r2SCAN meta-GGA run on cubic SrVO3 (Pm-3m) finished: minimum plasma frequency over polarization directions = 3.26 eV, principal plasma energy ratio ħω_p,mid/ħω_p,max = 1, flat-surface solar absorptance = 67 %, visible light transmission (VLT) at 10 nm film thickness = 92 %, −Re(ε)/Im(ε) at a wavelength of 633 nm = 0.00, reflectance at 633 nm = 10 %